[DFT-r2SCAN] MnPtF4 (manganese platinum fluoride) [I4/mcm, tetragonal]: largest spin moment on one atom = 4.640 μB
[optB88-vdW] SrPbSn2O6 [P4/mmm] (remark: doubtful: it includes the strain energy of another functional's geometry): energy of formation = -1.9 eV per atom
[vdW-DF-cx] FIPb, freestanding sheet, ε_biax = -0.75% in plane: electron affinity = 4.2 eV
[DFT-PBEsol] Cd2HgZnTe4 (cadmium mercury zinc telluride) [P3m1, trigonal], P3m1 configuration, 30% heteroatomic pairs: energy relative to the P3m1 order with 20% unlike pairs = 0.383 meV/atom
[vdW-DF-cx] CGe2Si [Cm, monoclinic], +1.5% axial strain in the [001] direction: density of states within about 0.2 eV of the Fermi level = 0.069 states/eV per atom
[RPBE] Ba2CsI2P [P-6m2, hexagonal], lattice parameters set to CsBa2PBr2 values (remark: doubtful): hole mass (harmonic mean over directions) = 1.354 m_e
[DFT (LDA)] GeSiTi2 [Pmmm, orthorhombic], ε_biax = +2% in the (001) plane: density of states within about 0.2 eV of the Fermi level = 0.559 states/eV per atom, mean in-plane stress, positive in tension = 3.878 GPa
[GW (G0W0@PBE)] HfTiO4 (hafnium titanium oxide) [P-4m2, tetragonal]: computed smallest direct gap = 3.925 eV
[DFT-PBEsol] AsGa3P2 [P3m1, trigonal], at 2 GPa: volume = 20 Å³ per atom
[DFT-PBEsol] L12 AuCu3 (remark: doubtful): Poisson's ratio (Hill average) = 0.352, longitudinal speed of sound in a polycrystal = 4.425 km/s
[PET-OMat-S (machine-learned potential)] Cu2SSe [P3m1, trigonal], ε_biax = +1% in the (0001) plane: energy relative to the unstrained cell = 2.055 meV/atom, mean in-plane stress, positive in tension = 1.748 GPa
[DFT-PBEsol] C2SiTi [P3m1, trigonal]: lattice constant a = 3.241 Å, lattice constant c = 5.057 Å, density = 3.609 g/cm³, mean distance to the nearest neighbour = 1.913 Å, shortest distance from C to its first shell of neighbours = 1.881 Å, longest distance from C to its first shell of neighbours = 2.109 Å